HSE06 hybrid DFT run on tetragonal Be9Sb2SiTe8 in P-4m2 finished: calculated Eg^dir = 1.81 eV
strained cells' levels (r²SCAN, without spin-orbit coupling) run on cubic Be3P2 in P213, temperature: 300, bands: hse06, carriers: electrons, doping: 19 finished: electron deformation potential = 1.9 eV
r2SCAN meta-GGA run on monoclinic Cs2Cd5SnSe8 in C2/c finished: formation energy per atom = -0.90 eV per atom
ensemble Monte Carlo (on r²SCAN's valleys corrected by HSE06) run on LiGaAlAsTe2 in Cmc21, bands: hse06, direction: fastest, kelvin: 300, field: 100, length: 50 finished: electron vd,max = 1.16 10⁷ cm/s, E-field to attain 90% of max. electron velocity = 14 kV/cm, drop in electron drift velocity from its peak to its value at twice the peak field = 15 %, electron drift velocity vd at E = 100 kV/cm = 0.94 10⁷ cm/s, ensemble-averaged electron energy at a field strength of 100 kV/cm = 0.287 eV, electron ⟨v⟩ over the first 50 nm travelled at F = 100 kV/cm = 1.47 10⁷ cm/s
r2SCAN meta-GGA run on Ag6Zn2Si in Imm2 finished: average volume per atom = 16.2 Å³/atom
r²SCAN+rVV10, without spin-orbit coupling, over all directions run on CdZnInOF5 in Pca21 finished: average electron effective mass = 0.37 m₀
r²SCAN+U run on monoclinic Na2NiTiO4 in P2/c finished: maximum local moment m_max = 1.68 Bohr magnetons, magnetisation μ0M = 0.00 T, lowest energy among non-FM spin configurations, referenced to FM = -2 meV per magnetic atom
r2SCAN meta-GGA run on monoclinic Ca2YCu3O6 in C2/m finished: ρ0λ = 22.9 10⁻¹⁶ Ω m², ρλ along the best axis = 14.8 10⁻¹⁶ Ω m², signed spin polarisation of the current (majority +, minority −) = 0.00 %
r2SCAN meta-GGA run on monoclinic Sc6In4S13 in C2/m, (201) facet finished: ionization potential = 6.36 eV
HSE06 hybrid DFT run on rhombohedral NiPtO3 in R3c, temperature: 300 finished: 4-phonon scattering normalised by total scattering for heat-transporting modes at 300 K (phonon Boltzmann equation, HSE06 hybrid DFT) = 2.5 %, mean free path above which phonons carry half of the heat at 300 K (Boltzmann transport, HSE06) = 235.0 nm
an index that was given by hand run on triclinic Bi3Mg2Ta3O14 in P1, gap: HSE06, wavelength: 193, period: 100, width: 30, height: 150 (remark: with an index that was given by hand) finished: extinction ratio of the wire-grid polariser at a wavelength of 193 nm = 59.5 dB, optical transmission through the wire-grid polarizer (WGP) at 193 nm = 28 %, refractive index n of the film at 193 nm = 2.21, extinction coefficient k of the film at 193 nm = 1.18
a photodiode's simulation (drift-diffusion, with HSE06's gap and carriers and r²SCAN+rVV10's spectrum) run on orthorhombic InSbSe in Pnma, wavelength: 980, thickness: 1000, diameter: 20, bias: 1, gap: HSE06, bands: hse06 finished: QE at 980 nm = 0.00 %, η × f_3dB = 0.00 GHz
r²SCAN+D4 run on hexagonal GaGeSe in P63mc finished: average volume per atom = 24.1 Å³/atom
r2SCAN meta-GGA run on cubic Ti4N3 in Pm-3m finished: net spin moment = 0.17 μB per atom
r²SCAN with the gap of HSE06, with independent particles run on triclinic Ba6Ga2N6H3F in P-1, gap: HSE06, wavelength: 193, period: 100, width: 30, height: 150 finished: refractive index n of the film at 193 nm = 2.20, extinction coefficient k of the film at 193 nm = 1.07
r2SCAN meta-GGA run on BaHgSnP2 in Cc, (010) surface finished: surface energy γ = 0.62 J/m^2
HSE06 hybrid DFT run on Li2MgSc4Ge2Si6O24 in P-1 finished: calculated Eg^dir = 6.33 eV
r2SCAN meta-GGA run on tetragonal Ba4LaO4 in I4/m finished: minimum plasma energy over polarizations = 2.45 eV, second-highest principal plasma energy divided by the highest = 0.53, fraction of incident solar radiation absorbed by a flat surface = 61 %, visible light transmission (VLT) at 200 nm film thickness = 5 %, quasi-static Q_LSPR (−ε1/ε2) at 555 nm = 0.00, reflectivity at 555 nm = 24 %
HSEsol run on orthorhombic BeAl3As3Se in Pmn21 finished: average volume per atom = 21.1 Å³/atom
r2SCAN meta-GGA run on cubic Hf3Pt3Sb4 in I-43d finished: average volume per atom = 20.7 Å³/atom
perturbation theory (r²SCAN) run on Ba4PtBi2 in I-42d, temperature: 600, bands: hse06, carriers: electrons, doping: 19 finished: ε∞ (AMSET input) = 12.4
HSE06 hybrid DFT run on hexagonal Ba2Sn in P63/mmc finished: formation energy per atom = -0.66 eV per atom
HSE06 hybrid DFT run on HfZrO4 in P-4m2 finished: net spin moment = 0.00 μB per atom
r2SCAN meta-GGA run on KBa2Ti2H3O4 in I4/mmm finished: maximum local moment m_max = 0.61 Bohr magnetons, magnetisation μ0M = 0.00 T, magnitude of the spin polarisation of the Fermi-level density of states = 0.00 %, lowest energy among non-FM spin configurations, referenced to FM = -9 meV per magnetic atom